First-principles data

vacant O site near the interface of (001)-oriented monoclinic ZrO₂ on amorphous SiO₂, 3.5 Å into the monoclinic ZrO2 from interface 2, at a site bonded to 3 Zr | TASK (remark: one site in one model; a nearby site is lower; a lower state of another sort isn't counted; the same calculation in HSE06 missed its lab check) | ε(+1/0) − E_VBM (monoclinic ZrO₂): 3.77 eV